Task: estimate the HSE06 on r2SCAN geometries result for an O atom (neighbours Ga at 1.81 Å (which has 4 O), Ga at 1.86 Å (3 O), In at 2.39 Å (4 O); 3.21 Å from the defect) at an O vacancy holding one H (charge -1; as H on metal; the missing O was bonded to 2 Ga and 1 Zn; nearest metals Ga at 2.0 Å, Ga at 2.2 Å, In at 2.6 Å, Zn at 2.6 Å and Ga at 3.3 Å) in low-density a-InGaZnO4 (ρ = 5.24 g/cm³) (remark: such values missed their lab check; a learned potential made the glass; it may ionize in a larger cell; metals trap two of the electrons, and in HSE06 such forms are almost never as stable as charge +1).
Answer: ¹⁷O quadrupolar coupling constant C_Q 4.76 MHz and EFG tensor asymmetry 0.47

Q: What does PBEsol on r2SCAN geometries give for ruthenium diffusing by the vacancy mechanism in zirconium nitride (No. 225) (on the Zr sublattice, in a pair with one Zr vacancy) (remark: not checked against measurements)?
A: The solute–vacancy binding energy (positive = attractive) is 0.39 eV.

Q: What does rev-vdW-DF2//r2SCAN+rVV10 give for the reaction Br(g) → Br(surface) on Al(111) + 1.2 Br/nm² (adsorbed on the bare surface) (0.83 nm^2 surface supercell) (remark: r2SCAN+rVV10 missed its lab check)?
A: The ΔEr averaged over coverage from 0 to this value is -3.05 eV.

Task: estimate the r2SCAN + Boltzmann transport with a constant mean free path result for Br1 C1 Y1 (No. 12) (after r2SCAN structural relaxation, unit cell with b < a < c) (remark: not checked against measurements; without dispersion, so weakly bound layers or chains may lie too far apart).
Answer: three-axis average of the transverse orbital MR at a field-mean free path product of 100 T nm 0.76 %, three-axis average of the transverse orbital MR at a field-mean free path product of 1000 T nm 39 %, longitudinal orbital magnetoresistance Δρ/ρ at Bℓ = 100 T nm, averaged over three axes 0.49 % and longitudinal orbital magnetoresistance Δρ/ρ at Bℓ = 1000 T nm, averaged over three axes 19 %

Task: estimate the B2GP-PLYP-D3(BJ)//ωB97X-D3(BJ) result for the gas-phase dissociative electron attachment e⁻ + BMe2(OAc) → BMe(OAc)⁻ + CH3 (remark: not checked against measurements).
Answer: reaction threshold energy from thermochemistry at 0 K 2.79 eV

Q: What does r2SCAN on r2SCAN+rVV10 geometries give for a C atom (in CHO2; bonded to H and 2 O) of reacted HCOOH (split into CHO2 (on Hf) and H (on O)) on amorphous HfO2 with a surface OH density of 6.7 nm⁻² (areal coverage of 0.84 per square nanometer) (remark: one small patch, and a learned potential made the glass; other products may be lower)?
A: The ground-state q_Bader(C) is 1.68 e.

Q: What does r2SCAN+rVV10 give for the etch step HCl(g) → Cl (on 1 Al) + H (on 1 N) (HCl splitting its H-Cl bond, starting over Al and N) on bare AlN(10-10) slab (supercell cross-section 0.93 nm²)?
A: The E_HOMO − E_vac of the slab before reaction is -5.85 eV, the position of the slab's lowest empty level prior to reaction, with the vacuum level set to zero is -2.73 eV and the μ⊥(products adsorbed) − μ⊥(initial surface) per cell, positive toward the vacuum is -0.26 e Å.

Q: What does ωB97M(2)//PBE0-D3(BJ) give for the gas-phase reaction MoOCl4 → MoOCl3 + Cl?
A: The reaction enthalpy ΔrH at T = 298 K is 202.8 kJ/mol.

Q: What does HSE06 ΔSCF on r2SCAN+rVV10 geometries give for an N atom (in NH2; bonded to 2 H, and to O of the surface; accepting an H bond from O) of reacted NH (turned into NH2 (with H from the slab, on O)) on hydroxylated α-Al2O3(0001) surface with 15.3 bridging OH groups per nm² (areal coverage of 0.73 per square nanometer) (remark: not checked against measurements; other products may be lower)?
A: The N 1s XPS peak shift in binding energy, referenced to N with 3 bonded H neighbours in NH3 vapour is -0.94 eV.

Q: What does rev-vdW-DF2 give for interstitially dissolved C in the subsurface region of CoSi2(110) terminated by Co and Si (most stable subsurface site at depths of 2.15 to 4.3 Å, 1.2 C per nm²) (remark: metastable, as a structure with a displaced host atom lies lower)?
A: The C vib. freq. (fixed host, min. of 3 modes) is 311 1/cm, the second lowest of the three C normal-mode frequencies in a rigid host is 692 1/cm and the frozen-host frequency of the hardest of the three vibrational modes of the carbon atom is 888 1/cm.

Task: estimate the r2SCAN+rVV10//rev-vdW-DF2 result for the reaction cyclo[C(CC)CHCHCCHCH]* + O* → cyclo[C(CC)CCHCCHCH]* + OH* on Ru(10-11) (remark: not checked against measurements).
Answer: ΔE_rxn (species adsorbed separately) 0.67 eV

Q: What does r2SCAN-D4//ωB97X-D3(BJ) give for gaseous MoO3 (name: molybdenum trioxide)?
A: The ionization energy (adiabatic) is 10.89 eV.

Q: What does rev-vdW-DF2 give for the band of the Si-H stretch of SiH bonded to Ge and two Si (one mode per cell) at the reacting site before the step SiH4(g) → SiH3* + H* (at two bonded surface atoms (bare Ge and bare Ge)) on Si(110) covered with hydrogen except at the reacting site (supercell cross-section 1.3 nm²)?
A: The harmonic vibrational frequency is 2049 1/cm.

Q: What does ωB97M-V/SMD//B3LYP-D4 with no outer waters give for [In(C2H6O7P2)(H2O)4]⁺(aq) (octahedral, singlet, ligand bound by 2 phosphoryl O, protonated at alcohol O and phosphoryl O ×2; ligand, in any protonation state: 1-hydroxyethane-1,1-diphosphonate)?
A: The Wiberg bond order from In to the ligand's phosphoryl O is 0.38, the lowest In–H2O bond order (Wiberg) is 0.31 and the maximum In–OH₂ Wiberg bond index is 0.32.

Task: estimate the one-shot HSE06 on r2SCAN+rVV10 orbitals and geometries result for a vacuum-separated Hf0.5Zr0.5O2 (110) slab containing 8 cation planes and constructed from the non-centrosymmetric orthorhombic structure (space group Pca2_1) (P ∥ c, alternating Hf/Zr planes, 1 H2O(ads)/37 Å² on each face) (remark: not checked against measurements; sensitive to the arrangement of H).
Answer: ionisation energy minus that of the adsorbate-free film (taken from the bulk valence band edge, mean of both sides) 0.27 eV

Q: What does rev-vdW-DF2 give for ScCp3 adsorbed on bare Cu(111) (coverage 1.14 per nm², intact) (remark: partly dissociated, with a bond stretched by over 18%)?
A: The min. d(C–Cu), adsorbate C to surface Cu is 2.29 Å.